compound & symmetry & system & theory & remark & electron effective mass [mₑ] \\
\hline
AgYF4 & R-3m & - & DFT (PBEsol) & - & 0.58 \\
Th2N2BrCl & P4mm & 1 + 1 superlattice & r2SCAN+SOC & - & 0.71 \\
H2CaCdO2Cl2 & P3m1 & 2 + 2 superlattice & DFT (PBE) & - & 0.53 \\
ordered Cs0.5Rb0.5Br & P4/mmm & (2,2) superlattice & DFT (PBE) & - & 0.33 \\
AlInGaP3 & Pc & (2,2) superlattice & DFT (PBEsol) & - & 0.13 \\
K2PtSe2 & Immm & - & DFT-LDA & - & 0.48 \\
ordered ZnAl0.5In0.5PS & R3m & (1,1) superlattice & DFT (PBEsol) & - & 0.15 \\
ordered ScTa0.5Nb0.5O4 & Cmmm & (1,1) superlattice & DFT (PBE) & - & 0.94 \\
Sr2TiSnO6 & P4/mmm & - & DFT-LDA & doubtful & 0.61 \\
Ga2InN3 & P3m1 & - & DFT (PBE) & doubtful: the gap is so narrow that the bands may be inverted & 0.05 \\
CaPbSn2F4I4 & P4mm & (2,2) superlattice & DFT-LDA & - & 0.43 \\
In2Al2As3Sb & C2 & - & DFT (PBEsol) & - & 0.04 \\
NaAgCl2 & Pmmn & 2 + 2 superlattice & DFT (PBEsol) & - & 0.34 \\
ordered MgS0.25Se0.5Te0.25 & I-42m & - & DFT (PBE) & - & 0.20 \\
ordered In0.5Al0.25Ga0.25P0.5As0.5 & P1 & (2,2) superlattice & MS2 & - & 0.08 \\
palladium diarsenide & C2/c & - & DFT (PBE) & doubtful: the k-points may have missed a band edge, or a crossing of bands & 0.20 \\
ordered Cs0.5Rb0.5SnBr3 & P4/mmm & (1,1) superlattice & PBE+D3(BJ) & - & 0.09 \\
Si2TeS3 & C2 & - & DFT (PBE) & - & 0.54 \\
ordered Hg0.5Mg0.5Se & P6_3mc & - & r2SCAN meta-GGA & - & 0.08 \\
ordered Ba0.5Sr0.5F2 & P4/mmm & (1,1) superlattice & DFT (PBE) & - & 0.54 \\
ordered YTa0.5Nb0.5O4 & P2 & (1,1) superlattice & RPBE & doubtful & 2.62 \\
2H-tungsten(IV) selenide & P6_3/mmc & - & PBE+D3(BJ) & - & 0.45 \\
Zn6SSe5 & Cm & - & r2SCAN meta-GGA & - & 0.14 \\
ordered Cd0.25Hg0.25Zn0.5S & P3m1 & (1,1) superlattice & revTPSS & - & 0.13 \\